{"formula": "GdHg5", "sg": "P-62m", "case": "(10-10) surface", "xc": "r2SCAN", "E_surf [J m-2]": 0.50}
{"formula": "Mg₆Se₅S", "sg": "C2/m, no. 12", "xc": "r2SCAN", "static permittivity εs in the screened Coulomb potential of a point charge": 17.1}
{"formula": "MgVO₃", "sg": "P-1, no. 2", "xc": "r2SCAN+U", "max. atomic moment [μ_B]": 0.74, "μ0M [T]": 0.00}
{"formula": "TaON", "sg": "C2/m, no. 12", "case": "Zn interstitial", "xc": "the study of a defect (r2SCAN, against HSE06's band edges)", "defect formation energy (DFE) with EF at the center of the band gap, under defect-favoring growth conditions [eV]": -0.15, "energy to form the interstitial from its elemental reservoir at a mid-gap Fermi level [eV]": -0.15}
{"formula": "Ti₂CSb", "sg": "P6₃/mmc, no. 194", "xc": "r2SCAN", "bulk modulus K [GPa]": 146}
{"formula": "orthorhombic CaTa₂O₆", "xc": "a search for surface states (r2SCAN)", "calculated extent of unoccupied surface states into the band gap [eV]": 0.00, "calculated in-gap extent of occupied surface states above the bulk VBM [eV]": 0.64, "calculated combined extension of occupied and unoccupied surface states into the gap [eV]": 0.64}
{"formula": "SrPd₅Sn₃", "sg": "Cmcm, no. 63", "case": "(041) surface plane", "xc": "RPBE", "remark": "perhaps lowered by a distortion", "E_surf [J m-2]": 0.71}
{"formula": "Sr₂ScSbO₆", "sg": "P2₁/c, no. 14", "xc": "HSE06", "calculated energy band gap [eV]": 5.71}
{"formula": "Ni₂N", "sg": "Pnnm, no. 58", "case": "(101) surface plane", "xc": "r2SCAN", "E_surf [J m-2]": 0.71}
{"formula": "Mg₅Ta₄O₁₅", "sg": "P-3c1, no. 165", "xc": "HSE06", "calculated smallest direct band-gap energy Eg,dir [eV]": 4.31, "calculated band gap including spin-orbit coupling [eV]": 4.29}
{"formula": "LaP₅", "sg": "P2₁/m, no. 11", "case": "(001) surface plane", "xc": "RPBE", "ΔE_ads(CO) at the RPBE level [eV]": -0.35}
{"formula": "TmLuOs", "sg": "Pnma, no. 62", "case": "(001) surface plane", "xc": "r2SCAN", "E_surf [J m-2]": 1.31}
{"formula": "CuAlSnS₄", "sg": "Imma, no. 74", "xc": "r2SCAN+rVV10", "shear modulus of elasticity [GPa]": 45, "Young's modulus [GPa]": 116}
{"formula": "ThIrSn", "sg": "P-62m, no. 189", "xc": "r2SCAN", "bulk modulus K [GPa]": 142}
{"formula": "Ti", "sg": "Fm-3m", "case": "(100) surface", "xc": "r2SCAN", "E_surf [J m-2]": 1.74, "experimental value": "Ti (P63/mmc): mean surface energy 1.7 J/m²"}
{"formula": "CuInSnSe₄", "sg": "I-4, no. 82", "case": "Al interstitial", "xc": "the study of a defect (r2SCAN, against HSE06's band edges)", "defect formation energy (DFE) with EF at the center of the band gap, under defect-favoring growth conditions [eV]": 1.83, "energy to form the interstitial from its elemental reservoir at a mid-gap Fermi level [eV]": -0.18}
{"formula": "SrGa2As2", "sg": "P2/m", "case": "(210) surface", "xc": "r2SCAN+rVV10", "E_surf [J m-2]": 0.61}
{"formula": "CaAg₂O₄", "sg": "I4₁/a, no. 88", "xc": "r2SCAN+U", "formation energy from the elements [eV/atom]": -1.20}
{"formula": "Sr2PtGe", "sg": "Cmcm", "xc": "r2SCAN+rVV10", "formation energy from the elements [eV/atom]": -0.77}
{"formula": "Mg₂Pd₅Cd", "sg": "Pbam, no. 55", "xc": "r2SCAN", "volume per atom [Å³ per atom]": 15.8}
{"formula": "Fe₃₀Pd₂₃", "sg": "R-3, no. 148", "xc": "r2SCAN", "calculated energy band gap [eV]": 0.00}
{"formula": "TiSnO₄", "sg": "P-42₁m, no. 113", "xc": "r2SCAN", "electronic dielectric permittivity εel (r2SCAN meta-GGA)": 5.36}
{"formula": "corundum-type Mg4Ta2O9", "sg": "P-3c1", "case": "neutral O vacancy, O-rich", "xc": "r2SCAN", "formation energy E_f [eV]": 6.44}
{"formula": "delafossite AgInO₂", "xc": "r2SCAN+rVV10", "shear modulus of elasticity [GPa]": 30, "Young's modulus [GPa]": 84}
{"formula": "Ca2Si5N8", "sg": "Cc", "xc": "the study of doping limits (r2SCAN+rVV10, against HSE06's band edges)", "n-type pinning energy below the CBM [eV]": 0.61, "E_pin(p-type) − E_VBM [eV]": 0.95}
{"formula": "Mg8Pd40BiSb7", "sg": "I4/mmm", "xc": "r2SCAN", "formation energy from the elements [eV/atom]": -0.49}
{"formula": "Al2SbAs", "sg": "P-4m2", "xc": "DD-RSH-CAM with spin-orbit coupling", "calculated energy band gap [eV]": 1.24}
{"formula": "anatase (TiO₂)", "xc": "HSE06", "formation energy from the elements [eV/atom]": -3.21, "experimental value": "formation enthalpy -938.92 kJ/mol (anatase, 298 K)"}
{"formula": "YMn₈Fe₄", "sg": "Cm, no. 8", "case": "(11-1) surface plane", "xc": "r2SCAN", "E_surf [J m-2]": 1.82}
{"formula": "Zr₄BN₃", "sg": "Cmcm, no. 63", "xc": "r2SCAN", "magnetic moment [μ_B/atom]": 0.00}
{"formula": "Bi2GaO5", "sg": "Cc", "xc": "the Bethe-Salpeter equation (on r2SCAN's bands)", "Bethe-Salpeter binding energy Eb of the first singlet exciton [eV]": 0.475, "energy offset ΔE of the lowest optically bright exciton from the lowest singlet state [meV]": 1, "energy of the first non-dark singlet exciton relative to the lowest singlet [meV]": 1, "total oscillator strength per unit volume of the lowest-energy bright exciton [per nm³]": 0.38, "oscillator strength of the first bright exciton along its strongest polarization direction [per nm³]": 1.1, "exciton singlet–triplet splitting [meV]": 157.8}
{"formula": "CoMoSeO₆", "sg": "P2₁, no. 4", "xc": "r2SCAN+U+rVV10", "calculated smallest direct band-gap energy Eg,dir [eV]": 3.29}